Computed values

r²SCAN+U gives LiVO2F2 (P2/c) a theoretical Li capacity of the first oxidation plateau of 105 mAh/g and a specific capacity for the first step of reduction by lithium of 63 mAh/g.
r2SCAN predicts that NaLi₄NbO₅ (P-1) has a theoretical Li capacity of the first oxidation plateau of 80 mAh/g and a specific capacity for the first step of reduction by lithium of 360 mAh/g.